First-principles data

We ran r2SCAN+rVV10 on trigonal Nb3AtBr7 (space group No. 156) and found that its E_f is -1.01 eV per atom. We ran r2SCAN on tetragonal NiPtZn2 (space group No. 139) and found that its E_f is -0.45 eV per atom. We ran r2SCAN on orthorhombic Mg2RuRhAs2 (space group No. 72) and found that its E_f is -0.54 eV per atom. When trigonal KPdAlF6 (space group No. 149) is calculated with r2SCAN, the E_f is -2.88 eV per atom. We ran r2SCAN on hexagonal HfRh6Si4 (space group No. 187) and found that its E_f is -0.94 eV per atom. When triclinic Pd7PtAg4 (space group No. 2) is calculated with r2SCAN, the E_f is -0.03 eV per atom. When tetragonal BaSr4Mg (space group No. 123) is calculated with r2SCAN, the E_f is -0.01 eV per atom. We ran r2SCAN on monoclinic NiPt5Zn6 (space group No. 10) and found that its E_f is -0.56 eV per atom.